With r2SCAN meta-GGA, we obtain for an O atom (bonded to 2 In and 2 Zn at 2.00 to 2.20 Å) in amorphous InGaZnO4 (defect-free, quenched sample 1) (remark: such values missed their lab check; a learned potential made the glass) a ¹⁷O quadrupolar coupling constant C_Q of -1.79 MHz and a η (EFG) of 0.59.
Calculations on an O atom (bonded to 3 In and 1 Zn; 3.14 Å from the defect) at an O vacancy (charge 0; the missing O was bonded to 4 In; nearest metals In at 1.7 Å, In at 1.8 Å, In at 2.5 Å, Zn at 2.9 Å and In at 2.9 Å) in amorphous oxide of In and Zn in the atomic ratio 1:2 with LAK on r2SCAN geometries (remark: such values missed their lab check; a learned potential made the glass; includes a lasting rearrangement of the glass) yield a ¹⁷O quadrupolar coupling constant C_Q of 2.32 MHz.
Calculations on an O atom (bonded to 3 In; 1.88 Å from the defect) at interstitial H (charge +1; as a hydroxyl; nearest metals In at 2.6 Å, In at 2.7 Å, In at 2.9 Å, In at 3.0 Å and In at 3.2 Å) in amorphous oxide of In and Zn in the atomic ratio 5:1 with HSE06 on r2SCAN geometries (remark: such values missed their lab check; a learned potential made the glass) yield a ¹⁷O quadrupolar coupling constant C_Q of -3.02 MHz.
With r2SCAN with semicore states, we obtain for an O atom (bonded to 4 In at 2.09 to 2.28 Å) in a-In–Ga–Zn–O with cation ratio In:Ga:Zn = 4:2:3 (defect-free, melt-quenched sample 5) (remark: such values missed their lab check; a learned potential made the glass) a ¹⁷O quadrupolar coupling constant C_Q of -2.53 MHz.
With HSE06 on r2SCAN geometries, we obtain for an O atom (bonded to 2 In, 1 Ga and 1 Zn; 2.62 Å from the defect) at interstitial H (charge -1; as H on metal; nearest metals Zn at 1.7 Å, In at 1.9 Å, Zn at 2.3 Å, In at 2.7 Å and In at 3.3 Å) in amorphous In-Ga-Zn oxide (In:Ga:Zn = 3:1:1) (remark: such values missed their lab check; a learned potential made the glass; usually not the lowest form at this charge; includes a lasting rearrangement of the glass) a ¹⁷O quadrupolar coupling constant C_Q of -3.42 MHz.
Calculations on an O atom (of a hydroxyl; neighbours In at 2.16 Å (which has 5 O), In at 2.43 Å (6 O), In at 2.44 Å (6 O); H at 0.978 Å; 0.98 Å from the defect) at interstitial H (charge -1; as a hydroxyl; nearest metals In at 2.7 Å, In at 2.7 Å, In at 2.8 Å, In at 3.0 Å and In at 3.1 Å) in non-crystalline In2O3 with LAK on r2SCAN geometries (remark: such values missed their lab check; a learned potential made the glass; it may ionize in a larger cell; metals trap two of the electrons, and in HSE06 such forms are almost never as stable as charge +1) yield a ¹⁷O quadrupolar coupling constant C_Q of -6.40 MHz and a η (EFG) of 0.50.
Calculations on an O atom (bonded to 2 In and 2 Zn; 3.25 Å from the defect) at an O vacancy holding two H (charge 0; as two H on metals; the missing O was bonded to 2 In and 2 Zn; nearest metals Zn at 2.1 Å, Zn at 2.2 Å, In at 2.2 Å, In at 2.5 Å and Zn at 3.5 Å) in a-In–Ga–Zn–O with cation ratio In:Ga:Zn = 1:1:2 with r2SCAN meta-GGA (remark: such values missed their lab check; a learned potential made the glass) yield a ¹⁷O quadrupolar coupling constant C_Q of -1.28 MHz and a η (EFG) of 0.07.
Calculations on an O atom (neighbours In at 2.08 Å (which has 5 O), In at 2.10 Å (6 O), In at 2.24 Å (6 O); 2.49 Å from the defect) at an O vacancy (charge 0; the missing O was bonded to 4 In; nearest metals In at 1.9 Å, In at 2.1 Å, In at 2.2 Å, In at 2.6 Å and In at 3.6 Å) in amorphous oxide of In and Ga in the atomic ratio 2:1 with r2SCAN meta-GGA (remark: such values missed their lab check; a learned potential made the glass; it may ionize in a larger cell) yield a ¹⁷O quadrupolar coupling constant C_Q of 5.33 MHz and a η (EFG) of 0.31.
Calculations on an O atom (bonded to 2 In and 2 Zn; 2.90 Å from the defect) (the lower in coupling of 2 such) at an O vacancy holding two H (charge 0; as two H on metals; the missing O was bonded to 4 In; nearest metals In at 2.1 Å, In at 2.1 Å, In at 2.3 Å, In at 2.5 Å and In at 3.5 Å) in amorphous oxide of In and Zn in the atomic ratio 1:1 with LAK on r2SCAN geometries (remark: such values missed their lab check; a learned potential made the glass; includes a lasting rearrangement of the glass) yield a ¹⁷O quadrupolar coupling constant C_Q of -1.61 MHz.
With LAK on r2SCAN geometries, we obtain for an O atom (bonded to 1 In and 2 Ga; 3.37 Å from the defect) at an O vacancy (charge +2; the missing O was bonded to 2 Ga and 1 Zn; nearest metals Zn at 1.6 Å, Ga at 2.4 Å, Ga at 2.7 Å, Zn at 3.5 Å and Ga at 3.5 Å) in a-In–Ga–Zn–O with cation ratio In:Ga:Zn = 2:3:1 (remark: such values missed their lab check; a learned potential made the glass) a ¹⁷O quadrupolar coupling constant C_Q of 3.92 MHz.
Calculations on an O atom (bonded to 2 Ga and 1 Zn at 1.83 to 1.95 Å) in a-In–Ga–Zn–O with cation ratio In:Ga:Zn = 2:1:2 (defect-free, melt-quenched sample 4) with r2SCAN with semicore states (remark: such values missed their lab check; a learned potential made the glass) yield a ¹⁷O quadrupolar coupling constant C_Q of -4.42 MHz.
With HSE06 on r2SCAN geometries, we obtain for an O atom (bonded to 2 In and 1 Ga at 1.81 to 2.21 Å) in amorphous In-Ga-Zn oxide (In:Ga:Zn = 2:2:1) (defect-free, quenched sample 6) (remark: such values missed their lab check; a learned potential made the glass) a ¹⁷O quadrupolar coupling constant C_Q of 5.26 MHz.
With LAK on r2SCAN geometries, we obtain for an O atom (bonded to 1 In and 2 Ga; 3.84 Å from the defect) at interstitial H (charge +1; as a hydroxyl; nearest metals In at 2.4 Å, In at 2.5 Å, Ga at 2.6 Å, In at 2.8 Å and In at 3.0 Å) in a-In–Ga–Zn–O with cation ratio In:Ga:Zn = 2:1:1 (remark: such values missed their lab check; a learned potential made the glass) a ¹⁷O quadrupolar coupling constant C_Q of 4.58 MHz.
Calculations on an O atom (bonded to 2 Ga and 2 Zn; 3.48 Å from the defect) at interstitial H (charge +1; as a hydroxyl; nearest metals Ga at 2.4 Å, Zn at 2.6 Å, In at 2.6 Å, Ga at 2.7 Å and Zn at 2.9 Å) in amorphous In-Ga-Zn oxide (In:Ga:Zn = 1:3:2) with LAK on r2SCAN geometries (remark: such values missed their lab check; a learned potential made the glass; the sign means little, as η is near 1) yield a ¹⁷O quadrupolar coupling constant C_Q of 1.90 MHz.
With LAK on r2SCAN geometries, we obtain for an O atom (bonded to 2 In and 1 Ga; 2.68 Å from the defect) at interstitial H (charge -1; as a hydroxyl; nearest metals Zn at 2.4 Å, Zn at 2.6 Å, In at 2.7 Å, In at 2.7 Å and Zn at 2.8 Å) in a-In–Ga–Zn–O with cation ratio In:Ga:Zn = 2:1:3 (remark: such values missed their lab check; a learned potential made the glass; it may ionize in a larger cell; metals trap two of the electrons, and in HSE06 such forms are almost never as stable as charge +1; includes a lasting rearrangement of the glass) a ¹⁷O quadrupolar coupling constant C_Q of 4.17 MHz.
With HSE06 on r2SCAN geometries, we obtain for an O atom (bonded to 3 In; 2.68 Å from the defect) at an O vacancy (charge 0; the missing O was bonded to 3 In; nearest metals In at 1.5 Å, In at 1.9 Å, In at 2.9 Å, In at 3.5 Å and In at 3.7 Å) in a-In–Ga–Zn–O with cation ratio In:Ga:Zn = 4:1:1 (remark: such values missed their lab check; a learned potential made the glass; the structure isn't a minimum in HSE06) a ¹⁷O quadrupolar coupling constant C_Q of 4.85 MHz.
With r2SCAN with semicore states, we obtain for an O atom (bonded to 2 In, 1 Ga and 1 Zn at 1.82 to 2.17 Å) in a-In–Ga–Zn–O with cation ratio In:Ga:Zn = 10:1:1 (defect-free, melt-quenched sample 1) (remark: such values missed their lab check; a learned potential made the glass) a ¹⁷O quadrupolar coupling constant C_Q of -2.15 MHz.
Calculations on an O atom (bonded to 3 Ga; 3.38 Å from the defect) at an O vacancy (charge +2; the missing O was bonded to 2 Ga and 1 Zn; nearest metals Ga at 2.0 Å, Zn at 2.4 Å, Ga at 2.9 Å, Ga at 3.0 Å and Ga at 3.1 Å) in amorphous oxide of Ga and Zn in the atomic ratio 5:1 with HSE06 on r2SCAN geometries (remark: such values missed their lab check; a learned potential made the glass; includes a lasting rearrangement of the glass) yield a ¹⁷O quadrupolar coupling constant C_Q of 5.63 MHz.
Calculations on an O atom (bonded to 3 Ga; 3.18 Å from the defect) at an O vacancy (charge 0; the missing O was bonded to 3 Ga; nearest metals Ga at 1.5 Å, Ga at 1.7 Å, Ga at 2.0 Å, Ga at 2.8 Å and Ga at 3.1 Å) in non-crystalline Ga2O3 with HSE06 on r2SCAN geometries (remark: such values missed their lab check; a learned potential made the glass) yield a ¹⁷O quadrupolar coupling constant C_Q of 4.99 MHz.
With r2SCAN with semicore states, we obtain for an O atom (bonded to 2 In and 1 Ga at 1.80 to 2.12 Å) in amorphous oxide of In and Ga in the atomic ratio 3:1 (defect-free, melt-quenched sample 3) (remark: such values missed their lab check; a learned potential made the glass) a ¹⁷O quadrupolar coupling constant C_Q of 5.22 MHz.
Calculations on an O atom (bonded to 3 In and 1 Zn at 1.97 to 2.35 Å) in a-In–Ga–Zn–O with cation ratio In:Ga:Zn = 3:1:2 (defect-free, melt-quenched sample 5) with r2SCAN meta-GGA (remark: such values missed their lab check; a learned potential made the glass) yield a ¹⁷O quadrupolar coupling constant C_Q of -1.30 MHz and a η (EFG) of 0.08.
Calculations on an O atom (bonded to 2 In and 2 Zn; 3.35 Å from the defect) at an O vacancy holding one H (charge +1; as H on metal; the missing O was bonded to 1 In and 3 Zn; nearest metals Zn at 1.9 Å, In at 2.1 Å, Zn at 2.3 Å, Zn at 2.8 Å and Zn at 3.2 Å) in amorphous oxide of In and Zn in the atomic ratio 1:3 with LAK on r2SCAN geometries (remark: such values missed their lab check; a learned potential made the glass) yield a ¹⁷O quadrupolar coupling constant C_Q of 2.99 MHz.
With LAK on r2SCAN geometries, we obtain for an O atom (bonded to 1 Ga and 2 Zn at 1.81 to 1.95 Å) in amorphous oxide of Ga and Zn in the atomic ratio 1:2 (defect-free, melt-quenched sample 2) (remark: such values missed their lab check; a learned potential made the glass) a ¹⁷O quadrupolar coupling constant C_Q of 4.11 MHz.
With r2SCAN with semicore states, we obtain for an O atom (bonded to 2 Ga and 1 Zn at 1.82 to 2.05 Å) in a-In–Ga–Zn–O with cation ratio In:Ga:Zn = 1:2:1 (defect-free, melt-quenched sample 3) (remark: such values missed their lab check; a learned potential made the glass) a ¹⁷O quadrupolar coupling constant C_Q of 4.85 MHz.
With r2SCAN meta-GGA, we obtain for an O atom (bonded to 1 In and 2 Ga; 3.13 Å from the defect) at interstitial H (charge +1; as a hydroxyl; nearest metals Ga at 2.3 Å, Ga at 2.4 Å, Ga at 2.5 Å, In at 3.1 Å and In at 3.2 Å) in amorphous In-Ga oxide (In:Ga = 1:5) (remark: such values missed their lab check; a learned potential made the glass) a ¹⁷O quadrupolar coupling constant C_Q of 5.79 MHz and a η (EFG) of 0.50.
With r2SCAN meta-GGA, we obtain for an O atom (bonded to 1 In and 2 Ga; 3.49 Å from the defect) at an O vacancy (charge 0; the missing O was bonded to 1 In and 3 Ga; nearest metals In at 1.8 Å, Ga at 1.9 Å, Ga at 2.3 Å, Ga at 2.3 Å and Ga at 3.2 Å) in amorphous oxide of In and Ga in the atomic ratio 1:2 (remark: such values missed their lab check; a learned potential made the glass) a ¹⁷O quadrupolar coupling constant C_Q of 4.83 MHz and a η (EFG) of 0.61.